{"compound": "Ni₂Pt₂CoFe₃", "space_group": "No. 47", "method": "PBEsol", "density of states within about 0.4 eV of the Fermi energy [states/eV per atom]": 0.897, "spin polarization around the Fermi energy [%]": -31.62, "largest on-site spin moment [μ_B]": 2.850}
{"compound": "Y₆Sb₂As₃Te", "space_group": "No. 2", "system": "neutral Te self-interstitial (Teᵢ), 36 atoms per supercell", "method": "r2SCAN+SOC", "density of states within about 0.4 eV of the Fermi energy [states/eV per atom]": 0.223}